With r2SCAN, we obtain for interstitial N near the interface of SiO2 on Si3N4 (1.7 Å into the amorphous SiO2 from interface 1, bonded to 3 Si at charge +1, bonded to 2 Si at charge -3) (remark: one site in one model; a lower electronic state wasn't relaxed; includes a wider rearrangement of the stack; the defect moves or rebonds away from this site; not converged with the cell's size; its depth differs with its charge; the same calculation in HSE06 missed its lab check) an effective correlation energy U (charge 0) of 0.72 eV.

With r2SCAN, we obtain for interstitial-type O defect near the boundary of non-crystalline HfO2 on non-crystalline Al2O3 (site 3.2 Å deep on the a-HfO2 side of interface 2, coordination 1 Al + 1 Hf + 1 O for q = +2, 1 Al + 2 Hf for q = -2) (remark: one site in one model; its depth differs with its charge; the same calculation in HSE06 missed its lab check) an effective correlation energy U (charge -1) of -0.70 eV.

Calculations on a Si vacancy near the Si2N2O/Si(001) interface (5.2 Å on the Si side of interface 1, site bonded to 4 Si atoms) with HISS (remark: one site in one model; a nearby site is lower; a lower state of another sort isn't counted; the same calculation in HSE06 missed its lab check) yield an effective correlation energy U (charge +1) of 0.10 eV, an effective correlation energy U (charge 0) of 1.14 eV and an effective correlation energy U (charge -1) of 0.28 eV.

Calculations on O interstitial in 5:1:6 (In:Ga:Zn) amorphous In-Ga-Zn oxide (at a site where it rests at charge 0 as a peroxide ion, with O bonded to Ga at 1.88 Å, In at 2.37 Å, and O bonded to Zn at 2.01 Å, Zn at 2.12 Å, In at 2.36 Å) with DD-PBE0 (remark: a learned potential made the glass; not checked against measurements, and a related check on crystals missed; a single hole may be bound too weakly; one site in one model; includes a lasting rearrangement of the glass) yield an effective correlation energy U of 0.13 eV.

With r2SCAN, we obtain for As_Ga near the HfO2/GaAs(110) interface (at 1.1 Å into GaAs off interface 2, the GaAs (110) lower face bordering HfO2, with bonds to 3 As and 1 O) (remark: one site in one model; includes a wider rearrangement of the stack; not converged with the cell's size; the same calculation in HSE06 missed its lab check) an effective correlation energy U (charge 0) of 1.22 eV.

With TASK, we obtain for interstitial carbon close to the interface of Al2O3 with the (0001) face of 4H-SiC (interface 1 between 4H-SiC (Si face, (0001)) and amorphous Al2O3, 1.1 Å into the Al2O3, bonded to 1 Al + 2 O at charge +2, to 3 Al + 1 O at charge -2) (remark: one site in one model; includes a wider rearrangement of the stack; the defect moves or rebonds away from this site; not converged with the cell's size; its depth differs with its charge; the same calculation in HSE06 missed its lab check) an effective correlation energy U (charge -1) of -0.71 eV.

With HSE06, we obtain for C on Si's site near the interface of SiO2 on the polar faces of 4H-SiC (model 3) (0.8 Å into the 4H-SiC from interface 1, the Si face, (0001), of 4H-SiC against SiO2, at a site bonded to 3 C + 1 O) (remark: one site in one model; its rebonding leaves an atom further out short of a bond; this method missed its lab check) an effective correlation energy U (charge +1) of -0.40 eV.

Calculations on a Si vacancy near the Si4O5N2/Si(001) interface (depth 0.6 Å in Si (interface 2), 2 O + 2 Si coordination) with r2SCAN (remark: one site in one model; includes a wider rearrangement of the stack; the carrier is trapped on other atoms nearby; its rebonding leaves an atom further out short of a bond; the same calculation in HSE06 missed its lab check) yield an effective correlation energy U (charge +1) of -0.55 eV.

With HISS, we obtain for interstitial O near the interface of amorphous ZrO2 on amorphous Al2O3 (2.7 Å into the amorphous ZrO2 from interface 1, bonded to 1 Al + 1 O at charge +2, bonded to 3 Al at charge -2) (remark: one site in one model; includes a wider rearrangement of the stack; the defect moves or rebonds away from this site; not converged with the cell's size; its depth differs with its charge; the same calculation in HSE06 missed its lab check) an effective correlation energy U (charge 0) of 1.42 eV and an effective correlation energy U (charge -1) of -1.12 eV.

With TASK, we obtain for N on O's site near the interface of amorphous Al2O3 on amorphous InGaZnO4 (1.4 Å into the amorphous Al2O3 from interface 2, at a site bonded to 3 Al) (remark: one site in one model; not converged with the cell's size; the same calculation in HSE06 missed its lab check) an effective correlation energy U (charge +1) of -0.63 eV.

With TASK, we obtain for interstitial H near the interface of amorphous HfO2 on monolayer WS2 (0.4 Å into the monolayer WS2 from interface 1, bonded to 1 O at charge +1, bonded to 1 Hf at charge -1) (remark: one site in one model; its depth differs with its charge; the same calculation in HSE06 missed its lab check) an effective correlation energy U (charge 0) of -3.32 eV.

Calculations on interstitial-type O defect near the boundary of non-crystalline HfO2 on non-crystalline SiO2 (1.0 Å from interface 2 inside amorphous HfO2, coordinated by 2 Hf + 1 O in the +2 charge state and by 2 Hf + 1 Si in the -2 state) with r2SCAN (remark: one site in one model; the defect moves or rebonds away from this site; not converged with the cell's size; the same calculation in HSE06 missed its lab check) yield an effective correlation energy U (charge -1) of -0.39 eV.